Within r²SCAN on r²SCAN+rVV10 geometries, a surface Rh atom (bonded to 9 Rh, and to C of the adsorbate; 0.1 Å above the adsorbate-free surface's top heavy atom; one of 4 alike) beside intact adsorbed dicobalt hexacarbonyl tert-butylacetylene on bare Rh(111) slab (surface concentration Γ = 1.01 nm⁻²) (remark: at best metastable, as a reacted form is lower) is found to have a net Bader charge of the rhodium atom in the ground state of 0.03 e, a Bader atomic charge q(Rh) in the core-hole final state, hole charge counted of -0.09 e and a difference between the highest and lowest initial-state Rh 3d5/2 shifts of like atoms of 0.13 eV.

rhodium in place of an ruthenium atom in amorphous Ru37Ta37N26 (unweighted average over sites) was studied in DFT (r2SCAN) (remark: a learned potential made the glass), where its net atomic charge of Rh from Bader analysis equals -0.66 e, its volume assigned to rhodium by Bader partitioning of the charge density equals 16.6 Å³, its magnetic moment of Rh equals 0.0 μ_B and its distance between Rh and the closest atom equals 2.30 angstrom.

rhodium interstitial in amorphous InGaZnO4 (for q = +3, averaged over cells with only the lowest-energy site of each counted) was studied in DFT (r2SCAN) (remark: a learned potential made the glass), where its net atomic charge of Rh from Bader analysis equals 1.34 e and its net spin magnetization equals 0 μ_B.

Rh single atom on defective free-standing 1H-MoSe2 monolayer with one missing Mo atom (as adsorbed) was studied in r²SCAN+rVV10, where its net atomic charge of Rh from Bader analysis equals 0.19 e, its Hirshfeld spin moment of Rh equals 0.05 μ_B, its net spin magnetization equals 3 μ_B and its r_min(Rh–Se) equals 2.28 angstrom.